Crystal & Case & Theory & Remark & Result \\
\hline
CoSi₂ film grown by thermal ALD from successive CoH(PF₃)₄, SiCl₄ and H₂ exposures, in that order, on Co/Si-terminated CoSi₂(110) & doses: 10 Pa for 2 s then 100 Pa for 10 s then 100 Pa for 10 s, with 5 s purges & a mean-field microkinetic model on r2SCAN+rVV10//rev-vdW-DF2 (worse than guessing on published processes) & this model missed its lab check; growth from the precursor alone may be false; some by-products' volatility is assumed; no growth of CoSi2; that may be false, as this functional puts deposition too far uphill & net Co growth per cycle (100 °C) 0.00 atoms/nm²; net Si growth per cycle (100 °C) 0.00 atoms/nm²; net Co growth per cycle (200 °C) 0.00 atoms/nm²; net Si growth per cycle (200 °C) 0.00 atoms/nm² \\
thermal ALD of Co on Co(0001) from Co2(CO)8, then N2O & doses: 10 Pa for 2 s then 100 Pa for 10 s, with 5 s purges & a mean-field microkinetic model on r2SCAN+rVV10//rev-vdW-DF2 (worse than guessing on published processes) & this model missed its lab check; the model has no sink for the precursor's carbon, so any that stays limits growth; unlimited, CVD-like growth from an endless supply of gas & net Co growth per cycle (100 °C) 75 atoms/nm² \\